Computed values

## rearranged form of bare monoclinic HfO2(001), then modified (O replaced by 2 Cl: 2.8 per nm²), recoil ejection of Cl from the surface, kick along the outward normal to the Cl atom, which has 3 Cl-Hf bonds to the surface and lies 2.26 Å below the highest atom, 1.06 nm² cell at 0 K, one trajectory after a recoil of 7.568 eV
r2SCAN molecular dynamics results
kinetic energy of the Cl along the normal (at 8.37 fs): 7.21 eV
kinetic energy of the Cl along the normal (at 17.2 fs): 6.29 eV
kinetic energy of the Cl along the normal (at 25.15 fs): 5.28 eV
kinetic energy of the Cl along the normal (at 35.73 fs): 4.12 eV
kinetic energy of the Cl along the normal (at 47.66 fs): 3.24 eV
kinetic energy of the Cl along the normal (at 58.66 fs): 2.68 eV

## initially clean Cu(100) with 7.9 Cl atoms added per nm², recoil ejection of Cl from the surface, outermost Cl atom with 4 Cl-Cu bonds to the surface, 3.582 eV recoil along the outward surface normal, 1.01 nm² cell, 0 K, single trajectory
r2SCAN molecular dynamics results
kinetic energy of the Cl along the normal (at 13.54 fs): 2.98 eV
kinetic energy of the Cl along the normal (at 25.32 fs): 2.26 eV
kinetic energy of the Cl along the normal (at 42.02 fs): 1.53 eV
kinetic energy of the Cl along the normal (at 62.39 fs): 1.04 eV
kinetic energy of the Cl along the normal (at 82.54 fs): 0.78 eV
kinetic energy of the Cl along the normal (at 109.22 fs): 0.59 eV